First-principles data

Q: What does PBEsol give for the Σ43 (556)[1-10] symmetric tilt grain boundary in bcc W (remark: the same calculation in r2SCAN missed its lab check)?
A: The grain boundary energy is 2.554 J/m².

Task: estimate the RPBE result for the Σ9 (221)[1-10] STGB in fcc Ag (remark: the same calculation in r2SCAN missed its lab check).
Answer: grain boundary energy 0.361 J/m²

Q: What does RPBE give for the Σ73 (981)[-111] symmetric tilt grain boundary in fcc Ir (remark: the same calculation in r2SCAN missed its lab check; a lower structure may exist)?
A: The grain boundary energy is 1.401 J/m².

Q: What does RPBE give for the (42-63) TB in h.c.p. Ru (remark: the same calculation in r2SCAN missed its lab check)?
A: The grain boundary energy is 1.913 J/m².

Q: What does PBEsol give for the Σ5 (110)/(7-10)[001] asymmetric tilt grain boundary in bcc Mo (remark: the same calculation in r2SCAN missed its lab check)?
A: The grain boundary energy is 2.149 J/m².

Q: What does HSE06 give for the Σ3 (22-1)/(001)[1-10] asymmetric tilt grain boundary in diamond-cubic Ge (remark: not checked against measurements)?
A: The grain boundary energy is 0.556 J/m².

Task: estimate the RPBE result for the NiAl grain boundary (CsCl prototype, asymmetric tilt, rotation axis [110], rotation angle 70.5°, GB planes (0 0 1)/(-2 2 1)) (remark: not checked against measurements).
Answer: grain boundary energy 0.53 J/m²

Q: What does PBEsol give for the Σ17 (334) symmetric grain boundary with tilt axis [1-10] in fcc-Cu (remark: the same calculation in r2SCAN missed its lab check; a lower structure may exist; may depend on the cell's size)?
A: The grain boundary energy is 0.628 J/m².

Task: estimate the RPBE result for (20-21)[1-210] symmetric tilt grain boundary in hcp Os (remark: the same calculation in r2SCAN missed its lab check).
Answer: grain boundary energy 1.173 J/m²

Task: estimate the PBEsol result for the Σ5 (430)/(100)[001] asymmetric tilt grain boundary in bcc Nb (remark: the same calculation in r2SCAN missed its lab check; may depend on the cell's size).
Answer: grain boundary energy 1.340 J/m²

Q: What does RPBE give for the Σ25 (430)[001] symmetric tilt grain boundary in CsCl-type RhAl (remark: not checked against measurements; may depend on the cell's size)?
A: The grain boundary energy is 1.272 J/m².

Q: What does RPBE give for the bcc Ta Σ33(118)[1-10] STGB (remark: the same calculation in r2SCAN missed its lab check)?
A: The grain boundary energy is 1.168 J/m².

Q: What does r2SCAN give for the Σ31 (651)[-111] symmetric tilt grain boundary in CsCl-type RuAl (remark: not checked against measurements)?
A: The grain boundary energy is 1.579 J/m² and the excess volume per area is 0.26 Å.

Task: estimate the r2SCAN result for the Σ37 (610)[001] symmetric tilt grain boundary in fcc Al (remark: this method missed its lab check).
Answer: grain boundary energy 0.658 J/m² and excess volume per area 0.36 Å

Q: What does r2SCAN give for the asymmetric 93° grain boundary (-1 -1 0)/(1 4 -3) in FeB-type TiSi (remark: not checked against measurements; a lower structure may exist)?
A: The grain boundary energy is 1.53 J/m².

Task: estimate the PBEsol result for the FCC Rh symmetric tilt GB (Σ = 51, GB plane (551), misorientation axis [1-10]) (remark: the same calculation in r2SCAN missed its lab check).
Answer: grain boundary energy 1.466 J/m²

Task: estimate the r2SCAN result for (10-12)[1-210] symmetric tilt grain boundary in hcp Hf (remark: this method missed its lab check).
Answer: grain boundary energy 0.455 J/m² and excess volume per area -0.02 Å

Task: estimate the PBEsol result for the asymmetric 33.6° grain boundary (-2 -13 5)/(-3 -3 2) (Σ33) in CsCl-type IrAl (remark: not checked against measurements; a lower structure may exist).
Answer: grain boundary energy 1.45 J/m²

Q: What does r2SCAN give for the (401) twin boundary in β-Ga2O3 (remark: not checked against measurements)?
A: The grain boundary energy is 0.996 J/m² and the excess volume per area is 0.37 Å.

Q: What does r2SCAN give for the Σ83 (735)[11-2] symmetric tilt grain boundary in rock-salt HfN (remark: not checked against measurements)?
A: The grain boundary energy is 1.989 J/m² and the excess volume per area is 0.83 Å.

Q: What does HSE06 give for a (110) twinning interface in monoclinic ZrO<sub>2</sub> (remark: not checked against measurements; a lower structure may exist)?
A: The grain boundary energy is 0.452 J/m².

Q: What does r2SCAN give for the Σ9 (771)/(-5-57)[1-10] asymmetric tilt grain boundary in rock-salt TiN (remark: not checked against measurements; a lower structure may exist)?
A: The grain boundary energy is 2.684 J/m² and the excess volume per area is 0.85 Å.

Q: What does HSE06 give for the Σ19 (116)[1-10] symmetric tilt grain boundary in diamond-cubic Si (remark: not checked against measurements; a lower structure may exist; may depend on the cell's size)?
A: The grain boundary energy is 0.914 J/m².

Task: estimate the PBEsol result for (10-13)[1-210] symmetric tilt grain boundary in hcp Re (remark: the same calculation in r2SCAN missed its lab check).
Answer: grain boundary energy 0.597 J/m²